Calculated properties

When double perovskite strontium aluminum tantalate (space group Fm-3m) (biaxial ε∥ = +1%, (110) plane) is calculated with GGA-PBEsol, the mean atomic volume is 11.9 Å³ per atom.